When an In atom (with a share of the trapped electrons; neighbours O at 2.22, 2.25, 2.25, 2.28 and 2.30 Å; nearest metal Ga at 2.92 Å; 1.92 Å from the defect) at an O vacancy (charge 0; the missing O was bonded to 1 In, 1 Ga and 2 Zn; nearest metals Ga at 1.5 Å, In at 1.9 Å, Zn at 2.2 Å, Zn at 2.5 Å and In at 3.5 Å) in amorphous InGaZnO4 (cooled at 270 K/ps) is calculated with r2SCAN ΔSCF (remark: not checked against measurements; a learned potential made the glass), the core-level In 3d binding-energy shift (relative to its element's mean in the defect-free film) is -0.13 eV.